With PBEsol, we obtain for ordered TiSi<sub>0.5</sub>Ge<sub>0.5</sub> (C2/m, monoclinic) a density of states within about 0.2 eV of the Fermi energy of 0.522 states/eV per atom.